Simulation summary

crystal & space group & system & theory & remark & result \\
\hline
bare W(110) versus amorphous Si₃N₄ with 4.3 NH₂ and 4.3 NH per nm² & - & initial uptake of MoCl5 after the inhibitor bis(dimethylamino)dimethylsilane (100 Pa; a full layer wherever it stays), at 10 Pa precursor & transition-state theory on r²SCAN+rVV10 (no better than guessing on published processes) & this method missed its lab check on sticking probabilities; first steps on ideal surfaces, not a film's selectivity; one patch of a glass that a learned potential made; the slab has a lower form; this approach missed its lab check on selectivity; uptake on Si3N4 may be too high; uptake on W(110) may be too high & log10 of the ratio of the uptake rate on W(110) to that on Si₃N₄ at 250 °C 0.0; log10 of the ratio of the uptake rate on W(110) to that on Si₃N₄ at 400 °C 0.1 \\
gas-phase reaction Sn(CH2tBu)Cl3 → SnCl3 + CH2tBu & - & - & ωB97M(2)//PBE0-D3(BJ) & - & bond strength as the dissociation enthalpy at T = 298 K 291.3 kJ mol⁻¹ \\
CaNi₂As₂ & I4/mmm, #139 & geometry optimized at the r²SCAN level & PBEsol & - & ⟨vF⟩ 5.54 ×10⁵ m/s \\
Hf(NEtMe)4 adsorbed on bare RuO2(110) & - & coverage 0.85 per nm², intact & r²SCAN+rVV10 & partly dissociated, with a bond stretched by over 18%; the slab's magnetism is unchecked; the slab's magnetism is probably much exaggerated; at best metastable, as a reacted form is lower in r2SCAN+rVV10 & Q_Bader(adsorbate), net 0.77 e; adsorption-induced work function change -1.56 eV; adsorbate magnetic moment, Hirshfeld spin analysis, magnitude 0.43 Bohr magnetons \\
180° domain wall on (010) in polar orthorhombic (Pca21) Hf₀.₉₁₇La₀.₀₄₂Ta₀.₀₄₂O₂ & - & tetragonal pattern carried through the wall, polar layers unshifted, one random solid-solution snapshot, N = 216 sites & LDA on r²SCAN+rVV10 geometries & not checked against measurements; a layer may have turned towards the monoclinic phase & EDW 418 mJ/m² \\
a shorted capacitor of polar (Pca21) Hf0.5Zr0.5O2 (001) between Ti-ended TiN(111) electrodes & - & 8 cation planes thick, ordered alloy, at -2% biaxial strain, rock-salt TiN strained to fit the film, abrupt single-domain model, polarization counted from cubic fluorite & RPBE on r²SCAN+rVV10 geometries & not checked against measurements & out-of-plane electric field Ez inside the film (negative if antiparallel to P) -2.0 MV/cm \\
the gas-phase dissociative electron attachment e⁻ + CHF2Br → CHF2⁻ + Br & - & - & CCSD(T)//ωB97X-D3(BJ) & not checked against measurements & reaction threshold energy from thermochemistry at 0 K 2.22 eV \\
non-crystalline Ga₂O₃ & - & O atom (bonded to 3 Ga at 1.84 to 2.02 Å), defect-free quenched configuration #3 & LAK on r²SCAN geometries & such values missed their lab check; a learned potential made the glass & ¹⁷O C_Q 4.68 MHz \\
adsorbed CHCN on Ni–Si-terminated NiSi(010) (lattice constants ordered b < a < c) & - & - & rev-vdW-DF2 & this method missed its lab check & ΔE_form with CH₄, NH₃ and H₂ gases as the energy reference 3.12 eV \\
initially bare amorphous InGaZnO4, after replacing 3.4 O per nm² by 2 F each & - & reaction O(surface) + 2 HF(g) → 2 F(surface) + H2O(g), 1.16 nm² cell & RPBE//r²SCAN+rVV10 & not checked against measurements; a rebuilt layer, which a real surface needn't reach; one patch of a glass that a learned potential made & mean energy change of the reaction on going from zero to this coverage -1.40 eV; average ΔE of reaction over the coverage range from 1.7 per nm² to the present coverage -1.38 eV \\
near-interfacial V_O in an amorphous HfO₂/InGaZnO₄ bilayer, both layers amorphous & - & at a depth of 1.8 Å in amorphous HfO₂ from interface 1, 3-fold coordinated by Hf & TASK & one site in one model; one charge is only metastable; a charge may be bound only by the small cell; a lower structure may be missing; the same calculation in HSE06 missed its lab check & trap energy ET − EV for the +2/0 transition, with respect to the a-InGaZnO₄ valence band 3.42 eV \\
AlMe2Cl adsorbed on bare rutile SnO2(110) & - & intact molecule, surface coverage 0.78 nm^-2 & r²SCAN+rVV10 & not checked against measurements; depends on the slab's thickness; counts from the monomer, though the vapour can be largely dimers; at best metastable, as a reacted form is lower in r2SCAN+rVV10 & binding energy to the surface (negative if bound) -2.97 eV \\
(0001)-oriented wurtzite Al₀.₈₆Sc₀.₁₄N between shorted (111)-oriented platinum electrodes & - & 8 cation layers, ordered zigzag chains of the minority cation, mismatch taken up by straining the fcc Pt, abrupt interfaces, no domain walls & LDA on r²SCAN+rVV10 geometries & not checked against measurements & out-of-plane electric field Ez inside the film (negative if antiparallel to P) 1.0 MV/cm \\
Cu(111) (clean surface) & - & tricarbonyl(2,3-dimethylbutadiene)ruthenium adsorbed on a full inhibitor layer of 3-hexyne (bound by hexyne → C6H9* + ½ H2; 2.7 per nm²), less one molecule per cell,, slab cell with a surface area of 1.48 nm² & transition-state theory on optB88-vdW//r²SCAN+rVV10 & not checked against measurements; with estimated vibrations & Arrhenius desorption activation energy of the intact molecule at 250 °C 0.91 eV; log10 of the rate coefficient for molecular desorption in s⁻¹ at 150 °C 7.6; log10 of the rate coefficient for molecular desorption in s⁻¹ at 250 °C 9.7; log10 of the rate coefficient for molecular desorption in s⁻¹ at 350 °C 11.1 \\
amorphous MoO3 with 4.1 OH per nm² (a model of molybdenum's native oxide) & - & reaction O-H* + MoO2(acac)2 → O-MoO(OH)(acac)2* (MoO2(acac)2 = bis(acetylacetonato)dioxomolybdenum), 1.46 nm² cell, gas at 10 Pa & transition-state theory on ωB97M-V//r²SCAN+rVV10 & r2SCAN+rVV10 missed its lab check on sticking probabilities; an upper limit; from a constrained structure, not a true saddle; one patch of a glass that a learned potential made; with estimated vibrations & log10 of the forward rate constant from the adsorbed state (s⁻¹) at 250 °C -0.2 \\
anatase TiO2 & I41/amd & Y on Ti's site, charge +1, spin 1, about D2d symmetry, nucleus: O with 2 Ti at 2.13 to 2.14 Å and 1 Y at 2.33 Å, with the most spin, mean of 2 alike & PBEsol on HSE06 geometries & a lower, rearranged state exists & isotropic ¹⁷O hyperfine constant A_iso -13.1 MHz; ¹⁷O axial hyperfine parameter b with A∥ = a + 2b -51.8 MHz; ¹⁷O quadrupolar coupling constant CQ -11.0 MHz; Voronoi atomic spin population ρ 0.719 electrons \\